Calculated properties

| Crystal | Symmetry | System | Functional | Remark | Result | experimental value |
|---|---|---|---|---|---|---|
| SrFI/HfNI vdW heterojunction | - | - | HSE06 with r2SCAN's spin-orbit shift | - | calculated Eg(bottom layer) 1.37 eV; calculated Eg(top layer) 5.42 eV | - |
| SrTiO3(100) [Pm-3m] on CaZn2P2(10-11) [P-3m1] | - | - | r2SCAN+rVV10 | - | interfacial work of separation 1.17 J/m2; shortest nearest-neighbour distance across the interface 2.14 Å; interface dipole potential step ΔV -0.148 eV | - |
| Cr3C(011) [Pnma] on MgSiN2(010) [Pna21], coincidence cell 3 | - | - | r2SCAN+rVV10 | this method failed a lab check: work of separation | interfacial work of separation 3.08 J/m2 | - |
| BaGe/Si(110) contact | - | - | r²SCAN | - | specific interfacial energy 0.539 J/m2 | - |
| PbSe(111) [Fm-3m]/Bi2Al4O9(010) [Pbam] heterojunction | - | - | r2SCAN+rVV10 with HSE06 band edges | - | valence band offset of the film with respect to the substrate 2.81 eV; conduction band offset of the film with respect to the substrate -0.739 eV | - |
| Zr2InN | P63/mmc | - | r²SCAN | - | mass per unit volume 7.40 g/cm³; E_hull (compound itself excluded from the hull) -18 meV/atom; cohesive energy (E_coh) 5.87 eV per atom; electronic density of states at the Fermi level N(EF) 0.40 per eV per atom | density 7.53 g/cm³ (theoretical density from lattice parameters) |
| PdSi(011) [Pnma] on La10Si8O3(10-10) [P6/mmm] | - | - | r2SCAN+rVV10 | - | interfacial work of separation 2.35 J/m2; shortest nearest-neighbour distance across the interface 2.29 Å; interfacial contact potential 1.92 eV | - |
| BaSnO3/KNbO3 heterojunction, coherently strained to (001)-oriented SrHfO3 | - | - | a dielectric-dependent hybrid with spin–orbit coupling | this method failed a lab check: barrier for electrons | conduction band offset of the second layer with respect to the first layer 0.103 eV | - |
| ZnS(110) [F-43m]/BaSrTi2O6(100) [I4mm] [perovskite (110)] heterojunction | - | - | r2SCAN+rVV10 with HSE06 band edges | - | valence band offset of the film with respect to the substrate 2.10 eV; conduction band offset of the film with respect to the substrate 2.20 eV | - |
| Sc/InP(110) contact | - | - | r²SCAN | - | specific interfacial energy -3.32 J/m2 | - |
| MgAl2S4 on MgAl2Se4 | - | - | r2SCAN+rVV10 with HSE06 band edges | - | conduction band offset of the top layer with respect to the bottom layer 0.344 eV | - |
| In0.0625Al0.5Ga0.4375As/AlAs on In0.375Ga0.625As(110) | - | - | HSE06 with spin–orbit coupling | - | conduction band offset of the second layer with respect to the first layer 0.126 eV; valence band offset of the first layer with respect to the second layer 0.267 eV; calculated Eg(first layer) 1.48 eV; calculated Eg(second layer) 1.87 eV | - |
| R-3c Ni3C(10-14) on Pm-3m PrCd(110) | - | - | r2SCAN+rVV10 | - | interfacial work of separation 3.28 J/m2; shortest nearest-neighbour distance across the interface 2.53 Å; interfacial contact potential 1.40 eV | - |
| CaTi2O4(001) [Cmcm] on SmRh(110) [Pm-3m] | - | - | r2SCAN+rVV10 | - | interfacial work of separation 1.90 J/m2; shortest nearest-neighbour distance across the interface 2.11 Å; interfacial contact potential -0.595 eV | - |
| In0.625Ga0.375As0.6875P0.3125/In0.625Al0.125Ga0.25As0.0625P0.9375 on In0.625Al0.375As(001) | - | - | HSE06 with spin–orbit coupling | - | conduction band offset of the second layer with respect to the first layer 0.424 eV; valence band offset of the first layer with respect to the second layer 0.218 eV; calculated Eg(first layer) 0.732 eV; calculated Eg(second layer) 1.37 eV | - |
| MgGeAs2 | I-42d | (103) surface | r2SCAN+rVV10 | - | surface energy γ 0.9 J/m2 | - |
| ZnS(110) [F-43m] on Zn2V2O7(021) [C2/m] | - | - | r2SCAN+rVV10 | - | interfacial work of separation 0.658 J/m2; shortest nearest-neighbour distance across the interface 2.04 Å; interface dipole potential step ΔV -0.195 eV | - |
| NiCuAl | P3m1 | - | r²SCAN | - | bulk modulus B0 170 GPa | - |
| R-3c Ti2O3(01-12) on P6/mmm SrAg5(11-21) | - | - | r2SCAN+rVV10 | - | interfacial work of separation 1.32 J/m2; shortest nearest-neighbour distance across the interface 2.53 Å; interfacial contact potential -0.765 eV | - |
| W3Y/a-ZrO2 interface | - | - | r²SCAN | a learned potential made the glass | vacuum work function of the electrode cleaved from the insulator 3.08 eV; W_sep (unrelaxed) 3.81 J/m2 | - |
| Ta2Si | I4/mcm | - | r²SCAN | - | shear modulus 124 GPa; Young's modulus 315 GPa | - |
| NiAl(110)–1L-InSe interface | - | - | r2SCAN+rVV10 with HSE06 band edges | this method failed a lab check: a barrier's change between two contacts, against spectra | electron barrier height 0.491 eV; hole barrier height 1.92 eV | - |
| Sn(100) [I41/amd] on AuSn4(001) [Ccce] | - | - | r2SCAN+rVV10 | - | interfacial work of separation 0.932 J/m2; shortest nearest-neighbour distance across the interface 2.97 Å; interfacial contact potential -0.202 eV | - |
| Mo2N(101) [I41/amd] on BN(110) [F-43m] | - | - | r2SCAN+rVV10 | this method failed a lab check: work of separation | interfacial work of separation 2.53 J/m2 | - |